At the MS1 level, Mg$_{6}$ZnGa$_{2}$ in P$\bar{6}$2m shows an electronic density of states near the Fermi level (within about 0.2 eV) of 0.453 states/eV per atom.
At the DFT-PBEsol level, CdZnSSe in P2/m shows an electronic density of states near the Fermi level (within about 0.2 eV) of 0.278 states/eV per atom.
According to DFT (r2SCAN), LaAuSbBi in Pmm2 (uniaxially strained by -3% along [001], zero transverse strain) has an electronic density of states near the Fermi level (within about 0.2 eV) of 0.338 states/eV per atom, a strain energy of 6.274 meV per atom and a uniaxial stress (tension positive) of -2.512 GPa.
According to DFT-PBEsol, SrSi6 in P4/mmm has an electronic density of states near the Fermi level (within about 0.2 eV) of 0.520 states/eV per atom.